Computed values

At the r²SCAN+rVV10 level, a (113)-oriented surface of Cr<sub>2</sub>ZnF<sub>12</sub> (No. 2) shows a surface energy of 0.26 J/m².